Calculated properties

Within r2SCAN+U, Cr2Ga3O12Y3 in Ia-3d is found to have a density of 5.53 g/cm³ and an energy above competing phases of -16 meV/atom.
B2C2Mg in Pnnm was studied in r2SCAN, where its density equals 2.53 g/cm³, its energy above competing phases equals -113 meV/atom and its cohesive energy equals 6.09 eV/atom.
BiKSr in Pnma was studied in r2SCAN, where its density equals 4.42 g/cm³, its energy above competing phases equals -41 meV/atom and its cohesive energy equals 2.53 eV/atom.
Within r2SCAN+U, Ti3O4 in P21/c is found to have a density of 4.72 g/cm³ and an energy above competing phases of 31 meV/atom.
F3Ge in Pm-3m was studied in r2SCAN, where its density equals 3.49 g/cm³, its energy above competing phases equals 224 meV/atom, its cohesive energy equals 3.80 eV/atom and its states at Fermi level equals 0.14 per eV per atom.
Within r2SCAN, BaTiHO2 in P4/mbm is found to have a density of 5.56 g/cm³ and a cohesive energy of 5.40 eV/atom.
Within r2SCAN+rVV10, Ag2In2TeSe3 in C2 is found to have a density of 5.80 g/cm³, an energy above competing phases of 8 meV/atom and a cohesive energy of 3.23 eV/atom.
Ba3NiO5Sr in P4/nmm was studied in r2SCAN+U, where its density equals 5.88 g/cm³ and its energy above competing phases equals 24 meV/atom.